First-principles data

r2SCAN meta-GGA gives a freestanding 1.14-nm-thick (110)-oriented thin film of copper in Fm-3m (9-atomic-layer slab, ordered H adsorption on the top side at a coverage of 5.5 × 10¹⁴ atoms/cm², conduction along [1-10] at 300 K) (remark: not checked against measurements) a ballistic conductance per width of 10.9 G₀/nm, a ballistic conductance per cross-sectional area of 0.745 ×10¹⁵ S/m², a ratio to the bulk's ballistic conductance per area of 0.634, a ratio to the bulk's conductivity (at the same constant relaxation time) of 0.396 and a ratio to the clean film's ballistic conductance (along the same crystal direction) of 0.637. rev-vdW-DF2 predicts that the band of the bend of SiH bonded to Si (one mode per cell) at the reacting site after the step Si2H5* → SiH* + SiH4(g) (at two bonded surface atoms (Si-Si2H5 and Si-H)) on otherwise H-terminated Si(110) (supercell cross-section 1.3 nm²) (remark: not checked against measurements; the product may have lower forms) has an infrared intensity (per cell, field normal to the surface) of 0.4 km/mol. DD-r2SCAN predicts that a Rh_Ti center in rutile titanium dioxide (spin magnetic moments of 3 and 2 μB in charge states +2 and +1, respectively) (remark: depends on the cell's size; such values missed their lab check) has a vertical emission energy if radiative (electron capture at charge +2) of 2.14 eV. r2SCAN with HSE06 band edges gives interstitial Ag in B4C in Cm (in the growth that favours it most, with chemical potentials relative to the elements of 0 eV for Ag) (remark: a lower state may be missing; an unsure finite-size correction; not checked against measurements) a formation energy with Fermi level at valence band top (charge +3) of 6.32 eV. r2SCAN meta-GGA predicts that an O atom (bonded to 1 In, 1 Ga and 1 Zn; 3.74 Å from the defect) at interstitial H (charge -1; as H on metal; nearest metals Zn at 1.7 Å, In at 2.0 Å, Zn at 2.8 Å, In at 3.3 Å and Zn at 3.4 Å) in amorphous In-Ga-Zn oxide (In:Ga:Zn = 1:1:4) (remark: not checked against measurements; a learned potential made the glass; usually not the lowest form at this charge; without the cell's charged background, about 0.2 eV higher per unit of positive charge; with the core hole its sign may differ) has an initial-state O 1s binding-energy shift (relative to its element's mean in the defect-free film) of -0.47 eV and an initial-state O 1s binding-energy shift (relative to the same atom without the defect) of -0.01 eV. HSE06 on r2SCAN geometries gives an O atom (bonded to 1 Ga and 2 Zn; to 1 Ga and 3 Zn without the defect; 2.90 Å from the defect) at an O vacancy holding two H (charge 0; as two H on metals; the missing O was bonded to 2 Ga and 1 Zn; nearest metals Ga at 1.7 Å, Zn at 1.8 Å, Ga at 2.1 Å, Ga at 3.0 Å and Ga at 3.3 Å) in amorphous Ga-Zn oxide (Ga:Zn = 2:1) (remark: such values missed their lab check; a learned potential made the glass) a quadrupole coupling C_Q of ¹⁷O of 4.46 MHz. one-shot HSE06 on r2SCAN+rVV10 orbitals and geometries predicts that an unsupported slab model of β-Ga₂O₃(-201) built from 6 cation layers of the C2/m crystal (2 added peroxo O on every face per 45 Å² cell, 2×1 surface cell, indices w.r.t. the 12.2 × 3.0 × 5.8 Å cell) (remark: not checked against measurements) has a surface energy (mean of both faces, relative to the crystal and free O2 at 0 K) of 2.15 J/m², an energy relative to the bulk β (C2/m) phase and free O2 at 0 K of 502.6 meV per cation, an energy change from the bare film (per O added as a peroxide, taking up O2, negative if favorable) of 1.692 eV and a change in ionisation energy from the bare film (from the bulk band edge, mean of both faces) of 1.44 eV. LAK on r2SCAN geometries predicts that an O atom (bonded to 3 In and 1 Ga; to 2 In and 1 Ga without the defect; 3.84 Å from the defect) at interstitial H (charge -1; as a hydroxyl; nearest metals In at 2.4 Å, Ga at 2.6 Å, In at 2.8 Å, Ga at 3.1 Å and Ga at 3.3 Å) in amorphous ternary oxide containing indium and gallium in a mole ratio of 1 to 1 (remark: such values missed their lab check; a learned potential made the glass; metals trap two of the electrons, and in HSE06 such forms are almost never as stable as charge +1) has a quadrupole coupling C_Q of ¹⁷O of 2.44 MHz. PBEsol on rescaled r2SCAN geometries predicts that an extra C atom in amorphous Ti47N33O20 (in one cell, at the highest saddle of the easiest endless path, with nearby atoms N 1.83, Ti 1.95, Ti 1.96, Ti 2.11, Ti 2.13 Å away, without zero-point energy) (remark: not checked against measurements; an unconverged hop may be higher; the chain of hops may not join up in DFT; for H in metallic glasses such barriers are mostly above the measured ones; a learned potential made the glass) has an activation energy of permeation (per atom, from diamond) of 3.43 eV. LDA on r2SCAN+rVV10 geometries gives an isolated slab with 6 metal-atom layers built from bulk ferroelectric Pca21 ZrO₂ in the (001) orientation (polar axis c, 1×2 cell, with 2 × (OH⁻ added on the positive face and H⁺ added on the negative face), doped with 1 N for O and 1 F for O per 53 Å² cell, dopants in the outermost cation layer at the polarization's positive face) (remark: the same calculation in r2SCAN+rVV10 missed its lab check; includes a lasting rearrangement of the host) a segregation energy from the film's middle (negative if favorable) of -1.367 eV per N. HSE06 hybrid DFT gives substitutional N on an O site near the amorphous SiO₂/amorphous InGaZnO₄ interface (at a depth of 6.5 Å in amorphous InGaZnO₄ from interface 1, with 1 Ga, 1 In and 1 Zn nearest neighbors) (remark: one site in one model) a net spin moment (charge state 0) of 1 μB, a length of the N atom's shortest bond, to Ga (charge state 0) of 1.899 Å, an intrinsic atomic orbital (IAO) charge of the N atom (charge state 0) of -0.83 e and a largest Hirshfeld spin of one atom, on N (charge state 0) of 0.79 μB. ωB97M-V/C-PCM//B3LYP-D4 predicts that the aqueous cleavage of the Si-N bond of Si(NH2)2(OH)-N(SiH3)2 (a cluster model of silicon nitride) by HO2⁻ (keeping its O-O bond) (3 further explicit waters, etchant at 1 mol/L, associative path) (remark: this method missed its lab check; the change with temperature is unreliable; ωB97M-V's Si-N barriers are far below those from measured etch rates) has a log10 of the Eyring rate per bond in s⁻¹ (80 °C, 1 mol/L of etchant) of 1.6. r2SCAN meta-GGA predicts that a C_O center in alpha-aluminum oxide in R-3c (total spin moment of 1 μB in the -1 charge state and 0 μB in the -2 charge state, with a metastable structure in the -1 charge state) (remark: such energies were too low in their lab check) has a vertical emission energy if radiative (electron capture at charge -1) of 2.23 eV, a vertical photoionization energy (electron release from charge -2) of 4.98 eV, a vertical emission energy if radiative (hole capture at charge -2) of 2.17 eV and a vertical photoionization energy (hole release from charge -1) of 4.92 eV. r2SCAN+rVV10 predicts that (0001)-oriented wurtzite Al₀.₆₇Sc₀.₃₃N between shorted (001)-oriented gold electrodes (8 cation layers thick, ordered alloy with minority cations in zigzag chains, fcc Au strained to match the film, abrupt interfaces, single domain) (remark: not checked against measurements) has an out-of-plane polarization in the film's middle as a share of the bulk's of 95 %. r2SCAN on r2SCAN+rVV10 geometries predicts that a C atom (in C12H29N3Ta; bonded to N and 3 C) of the adsorbed product of the step O-H* + Ta(NtBu)(NEt2)3 → O-Ta(NtBu)(NEt2)2* + HNEt2 on hydroxylated monoclinic HfO2(001), with 7.6 bridging OH per nm² (coverage 0.95 per nm²) (remark: the product may have lower forms) has a Bader charge of C (ground state) of 0.49 e, a Bader charge of C (with the core hole, counting its charge) of -0.65 e and an adsorbate's gain of Bader electrons with the core hole (which overstates the charge transfer) of 0.15. DFT (PBEsol) gives the TaC(100)-supported Pd_3 cluster (bare support) (most favorable adsorption geometry found, cluster unreacted with the surface) (remark: the same calculation in r2SCAN+rVV10 missed its lab check) a binding energy per atom against isolated adatoms (positive if bound) of 0.40 eV, an energy to detach one atom as an isolated adatom of 0.57 eV, an energy per atom relative to the bulk metal of 0.33 eV and a binding energy per atom against free atoms (positive if bound) of 4.11 eV.